First-principles data

With DFT-LDA, we obtain for Hf3Nb2O10 [I4/mmm] (remark: doubtful: it includes the strain energy of another functional's geometry) a formation energy from the elements of -3.42 eV/atom.
With DFT (PBEsol), we obtain for Au3Li [Pm-3m] a formation energy from the elements of -0.37 eV/atom.
With DFT (r2SCAN), we obtain for Ge2SSe [R-3m] a formation energy from the elements of -0.14 eV/atom.
Calculations on RbAu4In6 [P-6m2] with SevenNet-l3i5 (machine-learned potential) yield a formation energy from the elements of -0.28 eV/atom.
With PBE+U, we obtain for KTmCoF6 [P321] a formation energy from the elements of -3.47 eV/atom.
With MACE-MPA-0 (machine-learned potential), we obtain for trigonal VNb4RuN6 [P3m1] a formation energy from the elements of -0.67 eV/atom.
With PET-OMat-S (machine-learned potential), we obtain for trigonal AlGa5P6 [P3m1] a formation energy from the elements of -0.46 eV/atom.
Calculations on Ta3Ni8Al [R3m] with PET-OMat-S (machine-learned potential) yield a formation energy from the elements of -0.28 eV/atom.
Calculations on tetragonal Ti2LaS4I [P4/mmm] with PBEsol+SOC (remark: doubtful: it includes the strain energy of another functional's geometry) yield a formation energy from the elements of -1.43 eV/atom.
With MS2, we obtain for monteponite (CdO) (remark: doubtful: it includes the strain energy of another functional's geometry) a formation energy from the elements of -1.02 eV/atom. In the lab, it shows a formation enthalpy of -61.7 kcal/mol, or -1.34 eV/atom (monteponite, 298 K).
With optB88-vdW, we obtain for hexagonal V2ScN2Br [P-6m2] a formation energy from the elements of -1.12 eV/atom.
Calculations on rhombohedral SnMg2GeO6 [R3] with DFT (PBE) yield a formation energy from the elements of -2.07 eV/atom.
Calculations on orthorhombic HfGeO4 [Pnc2] with LAK (remark: doubtful: it includes the strain energy of another functional's geometry) yield a formation energy from the elements of -2.87 eV/atom.
Calculations on hexagonal SiGe [P6_3/mmc] with DFT-LDA yield a formation energy from the elements of 0.29 eV/atom.
With DFT (PBE), we obtain for a sheet of MoZrSe4 a formation energy from the elements of -0.85 eV/atom.
Calculations on HfO2 [P42/nmc] with revPBE yield a formation energy from the elements of -3.33 eV/atom. In the lab, HfO2 (monoclinic, P21/c) shows a formation enthalpy of -1144.7 kJ/mol (298 K).
With DFT (PBEsol), we obtain for trigonal Tl2BiAsSnS6 [P3] (remark: doubtful: it includes the strain energy of another functional's geometry) a formation energy from the elements of -0.33 eV/atom.
With PBE+D3(BJ), we obtain for monoclinic Sn2S3Se [Cm] (ordered, space group Cm, 38% unlike pairs) a formation energy from the elements of -0.48 eV/atom.
With PBE+U, we obtain for monoclinic Co3RhO6 [Pc] a formation energy from the elements of -1.24 eV/atom.
With DFT (PBEsol), we obtain for orthorhombic TeSiO4 [Cmmm] a formation energy from the elements of -1.64 eV/atom.
With PET-OMat-S+D3(BJ) (machine-learned potential), we obtain for Ga4N3P [Imm2] a formation energy from the elements of -0.10 eV/atom.
With r²SCAN+rVV10, we obtain for infinite-layer CuCaO2 (remark: doubtful: it includes the strain energy of another functional's geometry) a formation energy from the elements of -2.06 eV/atom.
Calculations on ZrGe5N8 [R-3m] with DFT (PBE) yield a formation energy from the elements of -0.20 eV/atom.
Calculations on orthorhombic CrTaN2 [Pmm2] with DFT (PBE) yield a formation energy from the elements of -0.74 eV/atom.
Calculations on tetragonal ZnAu2GeS4 [I-42m] with BLYP (remark: doubtful: it includes the strain energy of another functional's geometry) yield a formation energy from the elements of -0.19 eV/atom.
With DFT-LDA, we obtain for trigonal InCu2ScO4 [P-3m1] a formation energy from the elements of -2.03 eV/atom.
Calculations on W2Mo2Ge3Si5 [Pm] with DFT (PBE) (remark: doubtful: it includes the strain energy of another functional's geometry) yield a formation energy from the elements of -0.21 eV/atom.
With PET-OMat-S+D3(BJ) (machine-learned potential), we obtain for orthorhombic LiRb3Ge4 [Pnma] a formation energy from the elements of -0.25 eV/atom.
With PET-OMat-S (machine-learned potential), we obtain for LiNd2AgBi4 [P-4m2] a formation energy from the elements of -0.59 eV/atom.
Calculations on In2TeSe [Cm] (Cm order with 48% unlike pairs) with PBE+D3 (remark: doubtful: it includes the strain energy of another functional's geometry) yield a formation energy from the elements of -0.44 eV/atom.
Calculations on trigonal MoTiSi [P3m1] with TPSS yield a formation energy from the elements of -0.06 eV/atom.
With SevenNet-0 (machine-learned potential), we obtain for orthorhombic Co2W2CS [Pmn2_1] a formation energy from the elements of 0.07 eV/atom.